Simulation summary

Q: What does DFT (LDA) give for the PtFeTi2Sb2 (110) surface (I-42d) (t_film = 4.3 Å) (remark: doubtful: the gap is so narrow that the bands may be crossed or inverted)?
A: The calculated smallest direct gap is 0.167 eV.